DFT results

With LAK, we obtain for TaSi (Cmmm) an average DOS within approximately ±0.2 eV of the Fermi level of 0.360 states/eV per atom and an average v_F of 9.034 10⁵ m/s.
Calculations on InGa3Se3S (P3m1) (+1% biaxial strain in the (0001) plane) with r2SCAN+rVV10 yield a calculated bandgap energy of 1.06 eV.
Calculations on Pd8In2Se (P4/mmm) with PBE yield an average DOS within approximately ±0.4 eV of the Fermi level of 0.347 states/eV per atom.
With PBEsol, we obtain for In2TaVO8 (Amm2) (+2.4% uniaxial strain along [010], other dimensions held) a calculated smallest valence-to-conduction band gap at the same k-point of 3.222 eV.